DFT results

Q: What does r2SCAN give for a freestanding 0.39 nm (111) film of tantalum(IV) carbide (Fm-3m, No. 225) (thickness 3 atomic layers, two Ta-terminated surfaces, T = 300 K, I ∥ [1-21]) (remark: not checked against measurements)?
A: The Sharvin conductance per unit width with E_F shifted by -0.2 eV is 5.60 G₀/nm, the Sharvin conductance per unit width with E_F shifted by -0.1 eV is 4.20 G₀/nm, the Sharvin conductance per unit width with E_F shifted by +0.1 eV is 2.95 G₀/nm and the Sharvin conductance per unit width with E_F shifted by +0.2 eV is 4.11 G₀/nm.

Task: estimate the harmonic transition-state theory on optB88-vdW//rev-vdW-DF2 result for bond scission in SiH3Cl* giving SiH2Cl* + H* on Si-terminated tetragonal WSi2(112) after adsorption of an additional 9.6 Si atoms nm⁻² (cell cross-section 1.24 nm^2) (remark: the same calculation in rev-vdW-DF2 missed its lab check on clean surfaces' barriers; the surface itself rearranges).
Answer: log10 k_f(200 °C) in s⁻¹ 5.7, log10 k_f(300 °C) in s⁻¹ 6.7, log10 k_f(400 °C) in s⁻¹ 7.5, log10(k_rev/s⁻¹) at 300 °C, per site at unit coverages 3.5 and base-10 logarithm of the reactive sticking coefficient at 300 °C -3.1

Task: estimate the HSE06 result for tungsten on the gallium site in α-gallium mononitride (charge +2, spin 1/2, about Cs symmetry, nucleus: N with 1 W at 1.94 Å and 3 Ga at 2.03 Å, 1.94 Å from the atom with the most spin).
Answer: smallest-magnitude principal value of the ¹⁴N hyperfine tensor 2.62 MHz, intermediate-magnitude principal value of the ¹⁴N hyperfine tensor -5.17 MHz, largest-magnitude principal value of the ¹⁴N hyperfine tensor -5.67 MHz and core polarisation term of the ¹⁴N isotropic HFCC -1.19 MHz

Q: What does HSE06 ΔSCF on r2SCAN+rVV10 geometries give for an O atom (bonded to H and O, and to Al of the surface) of intact adsorbed H2O2 on amorphous Al2O3 with 7.2 F per nm² (coverage 0.90 per nm²) (remark: not checked against measurements; one small patch, and a learned potential made the glass; the surface is metastable, as it has a lower form; a bond of the surface opens; less sure, as electrons probably drifted into a level that the hole pulls down)?
A: The BE(O 1s) − BE(O 1s of O bonded to H and O in gaseous H2O2) is 1.47 eV.